## AlNi4 (#87)
DFT (LDA) results
DOS within ~0.2 eV of EF: 1.359 states/eV per atom

## In2Zn (#225)
PET-OMat-S (machine-learned potential) results
polycrystalline longitudinal sound velocity: 2.601 km/s
transverse elastic wave velocity in the polycrystal: 0.961 km/s
Debye characteristic temperature from elastic data: 111.5 K